First-principles data

1. Ca5Au4Zn (P4/mmm): r2SCAN (remark: metallic, and in good metals electrons carry most of the heat) bulk over shear modulus 2.50, longitudinal sound speed 3.26 km/s, transverse sound speed 1.66 km/s, mean sound speed 1.86 km/s, Debye temperature 193 K, minimum lattice thermal conductivity 0.45 W/(m K)
2. FeMg2O6W (P2_1/c, #14): r2SCAN+U bulk over shear modulus 2.06, longitudinal sound speed 6.33 km/s, transverse sound speed 3.44 km/s, mean sound speed 3.83 km/s, Debye temperature 520 K, minimum lattice thermal conductivity 1.5 W/(m K)
3. NiPO4 (Pnma): r2SCAN+U bulk over shear modulus 1.12, longitudinal sound speed 6.00 km/s, transverse sound speed 3.83 km/s, mean sound speed 4.21 km/s, Debye temperature 572 K, minimum lattice thermal conductivity 1.6 W/(m K)
4. BBaLaS4 (P2_1/m, #11): r2SCAN bulk over shear modulus 1.99, longitudinal sound speed 4.25 km/s, transverse sound speed 2.33 km/s, mean sound speed 2.60 km/s, Debye temperature 271 K, minimum lattice thermal conductivity 0.61 W/(m K)